| Compound | Space group | Functional | Remark | Fastest magnon speed [km/s] |
|---|---|---|---|---|
| NiVSe3 | Ama2 | DFT (r2SCAN) | - | 27 |
| tetragonal VGa | P4/mmm, #123 | DFT (r2SCAN) | The state that began with all its spins parallel has lost its moments, and lies 93 meV per spin above this order in r2SCAN, which is far less than parallel spins do in the model. So its spins don't follow the model, and none of these values can be relied on | 160 |
| tetragonal ZrFeCoP2 | I-4m2, #119 | DFT (r2SCAN) | - | 26 |